Calculated properties

Compound & Case & Theory & Remark & Result \\
\hline
hydroxylated monoclinic HfO2(-111) with terminal and bridging OH densities of 2.3 and 2.3 nm⁻² respectively & band of the bend of OH bonded to two Hf (the 5th highest in wavenumber of 5 such; one mode per cell) at the reacting site after the step O-H* + TiCl4 → O-TiCl3* + HCl, simulation cell of 1.3 nm² & r2SCAN+rVV10 & such values missed their lab check in r2SCAN+rVV10; the product may have lower forms & harmonic wavenumber 629 cm^-1; harmonic vibrational frequency upon H-to-D isotopic substitution 469 cm^-1 \\
(0001) face of beta-Si3N4 carrying 6.0 NH2 sites and 6.0 NH sites per nm² & band of the C-C stretch of CH3 bonded to C (mixed with the N-C stretch of CH3 bonded to N; the higher in wavenumber of 2 such; 2 modes per cell) at the reacting site before the step N-Hf(NH2)(NEtMe)2* + NH3 → N-Hf(NH2)2(NEtMe)* + HNEtMe (earlier: Hf(NEtMe)4 binds at N-H and loses NEtMe as HNEtMe, then NH3 replaces the grafted group's NEtMe with NH2, releasing HNEtMe), simulation cell of 1.5 nm² & rev-vdW-DF2 & such values missed their lab check in r2SCAN+rVV10 & ω_harm (intensity-weighted mean) 1025 cm^-1 \\
bare Al(111) & band of the symmetric Si-C stretch of CH3 bonded to Si (one mode per cell) at the reacting site after the step SiMe3(NMe2) → SiMe3* + NMe2*, 1.1 nm² cell & rev-vdW-DF2 & such values missed their lab check in r2SCAN+rVV10; the product may have lower forms & harmonic wavenumber 592 cm^-1 \\
cubic zinc sulfide & Ag–H complex (Ag_Zn–H_i), charge 0, C3v symmetry, local vibrational mode: the 3rd highest of 4, mostly of atoms other than the defect's H, 2-fold degenerate, in a phonon gap & RPBE at r2SCAN's lattice & its lab check passed, but had no case like this & harmonic frequency calculated in the 64-atom host supercell with one k-point 266 cm^-1 \\
α-quartz SiO2(0001) with 9.7 geminal silanols per nm² & gain peak (mostly the antisymmetric deformation of CH3 bonded to Si) in the infrared difference spectrum (after less before, reacting groups only, field normal to the surface, 20 cm-1 line width) of the step O-H* + SiMe3(NMe2) → O-SiMe3* + HNMe2, 1.4 nm² cell & r2SCAN+rVV10 & such values missed their lab check in r2SCAN+rVV10; the product may have lower forms & harmonic wavenumber 1458 cm^-1 \\
germanium & As–C complex (AsGe–CGe), at the measured lattice, charge -1, C3v symmetry, local vibrational mode: the only one, 2-fold degenerate & DFT-r2SCAN & the cell may be too small; may depend on the cell's size and k-points & harmonic wavenumber 666 cm^-1; harmonic vibrational wavenumber after ¹²C → ¹³C isotopic substitution of the defect's C 642 cm^-1 \\
amorphous InGaZnO4 with 6.9 OH/nm² & band of the bend of OH bonded to Ga and In (the lower in wavenumber of 2 such; one mode per cell) at the reacting site after the step O-H* + HfCl4 → O-HfCl3* + HCl, simulation cell of 1.2 nm² & DFT-PBEsol & such values missed their lab check in r2SCAN+rVV10; one small patch, and a learned potential made the glass; the product may have lower forms & harmonic wavenumber 894 cm^-1 \\
otherwise H-covered Si(001)-2×1 & band of the symmetric Ge-H stretch of GeH2 bonded to two Ge (one mode per cell) at the reacting site after the step Ge2H6(g) → Ge2H5* + H* (at the two atoms of one dimer (bare Ge and bare Ge)), 2.4 nm² cell & rev-vdW-DF2 & the product may have lower forms & harmonic wavenumber 2017 cm^-1 \\